Cs4Tl2O (R-3m), (01-12) surface
functional: r²SCAN
ionization energy: 1.33 eV

Pb2P2S6 (P21/c), (10-1) surface
functional: r²SCAN+rVV10
surface energy: 0.36 J/m2